Calculated properties

r²SCAN gives Cu5Ir (space group #12) a mean density of states in a window of roughly ±0.2 eV centred on EF of 0.538 states/eV per atom.